## NaAg3HfSe4 (No. 215)
HSE06 results
computed lowest direct bandgap: 2.63 eV
computed band gap with SOC: 2.10 eV
computed lowest direct bandgap including spin-orbit interaction: 2.60 eV

## KSr2OsO5 (No. 71)
HSE06 results
computed lowest direct bandgap: 2.64 eV

## CsAgRhF6 (No. 149)
r²SCAN results
basal-plane hole effective mass: 15 m0

## La5Ga4SnSb10 (No. 1)
r2SCAN+rVV10 results
number of electrons in occupied 4p states per Ga atom: 1.9
number of electrons in occupied 5s states per Sn atom: 1.4
occupied Sn 5s band centre relative to EF: -7.62 eV
number of electrons in occupied 5p states per Sn atom: 2.4
number of electrons in occupied 5s states per Sb atom: 1.6
occupied Sb 5s band centre relative to EF: -9.13 eV

## Fe9Co7 (No. 221)
r²SCAN results
average partial charge on iron by Bader partitioning: 0.21 e
average partial charge on cobalt by Bader partitioning: -0.26 e

## Fe2Ni6Ga (C2/m)
r²SCAN results
ħω_p: 5.48 eV
Fermi-surface rms average of vF: 4.15 ×10⁵ m/s
λ × ρ0: 10.5 ×10⁻¹⁶ Ω m²
lowest free-carrier plasma energy: 5.26 eV
Drude plasma energy (maximum over directions): 5.62 eV
best-axis ρλ: 8.94 ×10⁻¹⁶ Ω m²

## NiP2O7 (R-3)
r2SCAN+U results
B/G ratio: 1.39
longitudinal elastic wave velocity (vl): 7.32 km/s
transverse wave speed cT: 4.44 km/s
average sound velocity: 4.90 km/s
Debye temperature: 645 K
minimum lattice thermal conductivity κ_min: 1.8 W/(m K)

## Hg2AsF6 (C2/m)
r2SCAN+rVV10 results
g(EF): 0.044 per eV per atom

## Ca2ScPd4Sn3 (P-4m2)
r²SCAN results
bandwidth of hyperbolic dispersion: 0.00 eV
absorptive part ε2 of the interband dielectric function averaged from 800 to 2500 nm: 39

## Cs2GdTbTe4 (No. 164)
r2SCAN+rVV10 shifted to the HSE06 gap results
long-wavelength refractive index: 2.49
optical dielectric constant: 6.19
optical constant n at 589 nm: 2.81
birefringence in the long-wavelength limit: 0.113
birefringence at 589 nm: 0.245
optical absorption edge at 1 μm⁻¹ (direct transitions only): 2.53 eV

## Ti4Mn3Co (P4/mmm)
r²SCAN results
wavelength at the reflectance minimum: 610 nm
reflectance at the dip: 52 %

## ZnGa2Al4 (No. 11)
r²SCAN results
interband contribution to ε2 at 3 eV: 6.1
interband contribution to ε2 at 5 eV: 1.4

## Ag4Zn3Al2 (No. 2)
r²SCAN results
interband contribution to ε2 at 3 eV: 15
interband contribution to ε2 at 5 eV: 2.7

## Ag5Te3 (No. 140)
r2SCAN+rVV10 results
cell volume per atom: 24.4 Å3/atom

## C17H14ClNO (No. 4)
r2SCAN+rVV10 results
computed band gap Eg: 3.51 eV

## Sc2PdGe (No. 225)
r²SCAN results
average partial charge on scandium by Bader partitioning: 1.54 e
average partial charge on palladium by Bader partitioning: -1.52 e
average partial charge on germanium by Bader partitioning: -1.56 e

## Y2NiSi (No. 11)
r²SCAN results
unscreened plasma energy of the conduction electrons: 2.07 eV
unscreened plasma energy (minimum over polarisation directions): 1.06 eV
lowest bulk plasmon energy: 14.35 eV
solar absorptivity of the opaque material: 47 %
light transmittance τv of a 10 nm layer: 29 %
bandwidth of hyperbolic dispersion: 0.00 eV

## Cs2PoS2 (No. 36)
r2SCAN+rVV10 results
EFG tensor eigenvalue Vzz for Po: -229 ×10²¹ V/m²
EFG asymmetry (Po): 0.13
EFG tensor eigenvalue Vzz for S: 18.8 ×10²¹ V/m²
EFG asymmetry (S): 0.12
size of the S NMR quadrupolar coupling CQ: 31.6 MHz
highest S NQR frequency: 15.8 MHz

## Zr4Rh7Ga6 (Im-3m)
r²SCAN results
remark: metallic, and in good metals electrons carry most of the heat
B/G ratio: 2.37
longitudinal elastic wave velocity (vl): 5.44 km/s
transverse wave speed cT: 2.83 km/s
average sound velocity: 3.17 km/s
Debye temperature: 374 K
minimum lattice thermal conductivity κ_min: 0.97 W/(m K)

## AgSnGeTe3 (P21/m)
r2SCAN+rVV10 results
size of the Ge NMR quadrupolar coupling CQ: 4.44 MHz
highest Ge NQR frequency: 0.693 MHz

## K3PdH5 (No. 127)
r²SCAN results
NN Pd–H separation: 1.64 Å
NN K–H separation: 2.69 Å

## ZrTi5C6 (No. 12)
r²SCAN results
formation energy from the elements: -0.94 eV/atom

## CsHg2MnI8 (P-1)
r2SCAN+U+rVV10 results
formation energy from the elements: -0.62 eV/atom

## Ba3WP4 (No. 61)
r2SCAN+rVV10 results
EFG tensor eigenvalue Vzz for W: 3.74 ×10²¹ V/m²
EFG asymmetry (W): 0.49